DFT results

- orthorhombic Na$_{2}$ZnSiS$_{2}$Se$_{2}$ [No. 42], +1.2% isotropic strain within the (010) plane: DFT-PBEsol static dielectric constant ε$_{0}$ 8
- trigonal K$_{2}$NaRhH$_{6}$ [No. 164]: BLYP static dielectric constant ε$_{0}$ 6